r²SCAN with HSE06 band edges gives the Pb_Zr defect in HfZrO4 (Cmmm) (remark: such peaks were too low in GaN) a peak emission energy Eem for hole capture at charge -2 (if radiative) of 1.81 eV.